ScLa2FeO6 (R-3, #148) by DFT (PBE) (remark: not the ground state) => maximum atom-resolved spin moment 1.969 Bohr magnetons
CaF2-type platinum dialuminide, point defect Pb_{Al}, substitution level 1/16 by SCAN => near-Fermi-level density of states (DOS, window half-width ≈ 0.4 eV) 0.371 states/eV per atom
(11-20) InGaS3 surface (R3c, #161), 6.4 Å slab by DFT (PBEsol) => surface energy per unit area 0.40 J/m^2
Mo4S3TeSe4 (Pm, #6) by GLLB-SC => hole eff. mass (directional harmonic avg.) 1.149 m0
(001) LiAg2 surface (P2/m, #10), 6.7 Å slab by DFT (PBE) (remark: doubtful: it includes the strain energy of another functional's geometry) => surface energy per unit area 0.80 J/m^2
HfC, (001) film, about 14 Å thick, with Nb for the outermost Hf by DFT (PBE) => near-Fermi-level density of states (DOS, window half-width ≈ 0.2 eV) 0.200 states/eV per atom
(100) Pt2InAs surface (Pmn21, #31), 7.4 Å slab by MACE-MPA-0 (machine-learned potential) => surface energy per unit area 0.90 J/m^2
Ta2Se5 (Pmmn, #59), isolated sheet, 1 monolayer by r²SCAN+rVV10 => average electron effective mass 0.38 m0
Ti8C5 (R-3m, #166), point defect B_{i}⁰, supercell of 26 atoms by r2SCAN meta-GGA => near-Fermi-level density of states (DOS, window half-width ≈ 0.4 eV) 0.448 states/eV per atom
Ga2AlAs3 (Pm, #6) by r2SCAN meta-GGA => formation enthalpy -0.51 eV atom⁻¹
ScInAl2N4 (Pm), neutral Sc interstitial, 32-atom cell, from the pure elements by DFT (PBE) => E_f 3.06 eV
InGaTe2 (P4/mmm, #123), point defect Vac_{In}⁰, supercell of 32 atoms by DFT (PBEsol) => near-Fermi-level density of states (DOS, window half-width ≈ 0.4 eV) 0.399 states/eV per atom
Tl3AsSe2S (Cm), neutral Tl vacancy (5-fold site), 28-atom cell by r2SCAN meta-GGA => mean outward NN displacement Δr around the defect 0.033 Å, largest atomic shift in the host crystal 0.265 Å
ilmenite-type lithium metaniobate, point defect Ge_{Nb}, substitution level 1/8 by DFT (PBEsol) => calculated maximum gap around the Fermi energy 3.491 eV, calculated energy gap between occupied and unoccupied states 0.000 eV; vs experimental value: undoped LiNbO3 (R3c): optical gap = 3.81 eV (powder, direct allowed Tauc fit, UV-Visible Tauc plot)
ZrTiSi4 (F222), (110) surface, 8.5 Å film by r2SCAN meta-GGA => near-Fermi-level density of states (DOS, window half-width ≈ 0.2 eV) 0.535 states/eV per atom
GeSi2N4 (I-42d, #122), point defect Vac_{Si}⁰, supercell of 28 atoms by HSE06 hybrid DFT => calculated maximum gap around the Fermi energy 2.124 eV, calculated energy gap between occupied and unoccupied states 1.532 eV, total magnetization of the cell 4 Bohr magnetons, maximum atom-resolved spin moment 0.552 Bohr magnetons